Calculated properties

Crystal & System & Theory & Remark & Bond length Al-O [Å] & Bond length Al-C [Å] & Bond length Al-Si (to the surface) [Å] & Height above the adsorbate-free surface's top heavy atom [Å] \\
\hline
bare Si(100), with buckled dimers (p(2×2)) & Al atom (in C4H10AlO; bonded to O and C, and to Si of the surface) of reacted AlMe2(OiPr) (split into C4H10AlO (on Si) and CH3 (on Si)), coverage 0.85 per nm² & r2SCAN+rVV10 & other products may be lower & 1.84 & 1.94 & 2.39 & 1.0 \\